Simulation summary

monoclinic HfZrGeSiO₈ (space group Pm) by PBEsol (remark: doubtful: the cell and its end members may not have kept one structure) -> energy of mixing from Hf2GeSiO8 and Zr2GeSiO8 in the Pm structure 0.505 meV/atom